Computed values

| formula | space group | system | method | remark | result | experiment |
|---|---|---|---|---|---|---|
| KSrN | P4₂/mmc, #131 | - | PET-MAD-S 1.6 (machine-learned potential) | - | lowest optical phonon at the zone centre (negative if imaginary) -253.9 cm⁻¹ | - |
| MnPd2Bi | Pmma | - | DFT (PBE) | - | volume 18.0 Å³/atom | - |
| tellurium | Pm3̄m, #221 | - | DFT (PBE) | - | lattice constant a 3.199 Å; density 6.472 g/cm³; mean distance to the nearest neighbour 3.199 Å; shortest distance from Te to its first shell of neighbours 3.199 Å; longest distance from Te to its first shell of neighbours 3.199 Å | Te (hcp): density 6240 kg/m³, or 6.24 g/cm³ |
| Ge₂V₂Te₅ | P3m1, #156 | - | HSEsol | - | net magnetic moment 0.50 μB/atom | - |
| half-Heusler TaFeSb | F-43m | - | DFT (r2SCAN) | - | formation energy -0.19 eV/atom | - |
| hafnium(IV) oxide | P4₂/nmc, #137 | external pressure of 10 GPa | DFT (PBE) | doubtful | static dielectric constant 43.9 | HfO2 (phase not stated) at ambient pressure: static permittivity 25 (298 K) |
| Hg3Zn5S8 | P3m1 | +3% biaxial strain in the (0001) plane | DFT (PBE) | - | lattice constant a 4.096 Å; lattice constant c 25.82 Å; density 5.244 g/cm³; mean distance to the nearest neighbour 2.410 Å; shortest distance from Hg to its first shell of neighbours 2.567 Å; longest distance from Hg to its first shell of neighbours 2.572 Å | - |
| Cu2BiS3 | P21/c | - | PET-OMat-S (machine-learned potential) | - | formation energy -0.21 eV/atom | - |